| Compound | Case | Method | Remark | Segregation energy from a substitutional site in bulk CoSi2 (negative if bound) (most stable site) [eV] |
|---|---|---|---|---|
| P_Co substitutional defect at the Σ5 (310)[001] symmetric tilt GB in CoSi2 (fluorite) | 0.89 nm² per solute atom | r2SCAN | not checked against measurements | -0.59 |